Computed values

| crystal | space group | system | method | remark | result |
|---|---|---|---|---|---|
| manganese silicide Mn₅Si₃ | #193 | - | DFT (PBEsol) | - | D(E) averaged from about 0.4 eV below to about 0.4 eV above EF 1.172 states/eV per atom |
| Ti₆VSiC₄ | #187 | - | DFT-LDA | - | D(E) averaged from about 0.4 eV below to about 0.4 eV above EF 0.543 states/eV per atom; spin polarization near the Fermi level 3.18 %; highest spin moment of any atom 0.563 μB |
| Ge₃Si₃C | #8 | +1% uniaxial deformation along [001] | DFT (PBEsol) | - | D(E) averaged from about 0.4 eV below to about 0.4 eV above EF 0.080 states/eV per atom |
| Mn₂AsCl | #99 | +2.4% equibiaxial strain in (001) | DFT-LDA | doubtful | D(E) averaged from about 0.4 eV below to about 0.4 eV above EF 0.389 states/eV per atom |